{"formula": "amorphous InGaZnO₄ quenched at 270 K/ps", "case": "In atom (with a share of the trapped electrons; neighbours O at 2.17, 2.22, 2.28 and 2.42 Å; nearest metal Zn at 2.64 Å; 1.41 Å from the defect) at an O vacancy (charge 0; the missing O was bonded to 2 In and 2 Zn; nearest metals In at 1.4 Å, Zn at 2.0 Å, Zn at 2.0 Å, Zn at 3.3 Å and Ga at 3.3 Å)", "xc": "LAK ΔSCF on r2SCAN geometries", "remark": "not checked against measurements; a learned potential made the glass; the structure isn't a minimum in HSE06; includes a lasting rearrangement of the glass", "In 3d core-level binding energy shift relative to the In average in the defect-free film [eV]": -0.21}